## La6Al2NO (Fm-3m), -3% biaxial strain in the (110) plane
HSE results
theoretical VBM–CBM gap: 0.00 eV

## W5MoN6 (P3m1), +2% biaxial strain in the (0001) plane
GGA-PBEsol results
DOS within ~0.4 eV of E<sub>F</sub>: 0.692 states/eV per atom
strain-induced change in total energy: 12.15 meV per atom
mean in-plane stress σ<sub>∥</sub> (positive = tensile): 7.988 GPa

## Ag5Pd5Sn2 (Pmmm)
HSE results
theoretical VBM–CBM gap: 0.00 eV

## Cd<sub>6</sub>Cu (R-3)
r2SCAN-L results
DOS within ~0.2 eV of E<sub>F</sub>: 0.288 states/eV per atom

## MgSc2Se2Te2 (C2), on the lattice of MgAl2Se2Te2
r²SCAN results
harmonic mean of the directional hole effective masses: 1.588 m0

## ZrCu4Ga (F-43m)
PET-OMat-S (machine-learned potential) results
E<sub>f</sub>: -0.13 eV atom⁻¹

## BaO<sub>4</sub>Ru (I4<sub>1</sub>/amd)
OFR2 results
magnetic moment: 0.00 μB per atom

## Ru2NiAgAl6 (Amm2)
r2SCAN+rVV10 results
E<sub>f</sub>: -0.49 eV atom⁻¹

## cubic N<sub>4</sub>Si<sub>3</sub>, +0.8% axial strain in the [110] direction
HSE results
density: 4.048 g/cc
average nearest-neighbor distance: 1.799 angstrom
distance from nitrogen to the closest atom in its first coordination shell: 1.768 angstrom
longest N bond length in the first coordination shell: 1.878 angstrom
mean strain normal to the load axis: -0.127 %
experiment: N4Si3 (cubic spinel, Fd-3m): density 3.93 g/cm³ (approximate, high-pressure phase metastable at ambient pressure)

## AgBr<sub>2</sub>Cl<sub>2</sub>LiTl<sub>2</sub> (Pmm2)
GGA-PBEsol results
electron effective mass m*: 0.55 m0

## SrZn<sub>6</sub> (P4/mmm)
LDA results
DOS within ~0.2 eV of E<sub>F</sub>: 0.506 states/eV per atom

## Sc4TiTe3 (Pm-3m)
GAM results
remark: doubtful
atomic volume: 26.2 Å³/atom

## Al4CO4 (Cmc21)
HSE06@PBE results
theoretical VBM–CBM gap: 5.14 eV

## Cd<sub>3</sub>Ga<sub>3</sub>PdSn<sub>2</sub> (P-62m)
mBEEF results
remark: doubtful
DOS within ~0.2 eV of E<sub>F</sub>: 0.359 states/eV per atom

## Co<sub>7</sub>Sn (Fm-3m)
GGA-PBEsol results
atomic volume: 11.5 Å³/atom

## InSe (C2/m), -1.5% (100) biaxial strain
r2SCAN+D3(BJ) results
remark: doubtful: it relaxed to a cell whose proportions differ from the given one's by over 8%
harmonic mean of the directional hole effective masses: 0.302 m0
strain-induced change in total energy: 2.176 meV per atom
mean in-plane stress σ<sub>∥</sub> (positive = tensile): -0.881 GPa
experiment: unstrained InSe (hexagonal): hole mass 0.5 m_e (in the basal plane)

## monteponite (CdO), +2.25% axial strain in the [001] direction
HSE03 results
theoretical VBM–CBM gap: 0.55 eV
experiment: unstrained CdO (Fm-3m): optical gap 2.1 eV (mostly optical gaps, may exceed electronic gap)

## Hf4Ni3 (P6/mmm)
LDA results
DOS within ~0.2 eV of E<sub>F</sub>: 0.692 states/eV per atom

## Cd<sub>2</sub>MgSe<sub>4</sub>Sn (Imm2)
vdW-DF results
E<sub>f</sub>: -0.46 eV atom⁻¹

## Li2SiSe3 (Cmc21)
SCAN results
remark: doubtful: it includes the strain energy of another functional's geometry
E<sub>f</sub>: -1.00 eV atom⁻¹

## Ge<sub>2</sub>LaTa<sub>2</sub> (I4/mmm), +0.75% (100) biaxial strain
GGA-PBEsol results
atomic volume: 20.3 Å³/atom

## GeSSnTe (Pm), uniaxial strain ∥ [010]: +3%, transverse dimensions constant
GGA-PBEsol results
remark: doubtful
electron effective mass m*: 0.24 m0

## Hg<sub>4</sub>SeTe<sub>4</sub>Zn (I-4m2)
GGA-PBEsol results
bulk modulus B: 45 GPa

## S<sub>2</sub>Se<sub>4</sub>Sn<sub>5</sub>Te<sub>4</sub> (P3m1)
rev-vdW-DF2 results
E<sub>f</sub>: -0.24 eV atom⁻¹